* monoclinic MgHfO3 [#12]: PBEsol mean nearest-neighbour (NN) separation for hafnium 1.954 angstrom
* trigonal BaSrGa3Al [#156]: vdW-DF density of states within about 0.4 eV of the Fermi energy 0.527 states/eV per atom
* monoclinic MgPb3I8 [#10], neutral interstitial H, 24-site supercell: PBE+D3(BJ) calculated largest eigenvalue gap in the neighborhood of the Fermi level 1.355 eV, calculated energy separation between the highest filled and lowest empty states 0.628 eV
* CdZnSe2 [P-4m2], neutral Cd vacancy, 32-atom cell, from the pure elements: PBE (remark: doubtful: it includes the strain energy of another functional's geometry) defect formation enthalpy ΔHf 2.26 eV